Calculated properties

PBEsol predicts that rhombohedral KCrSeTe (11-20) (R3m) (7.9 Å thick layer) has a surface energy γ of 0.5 J/m².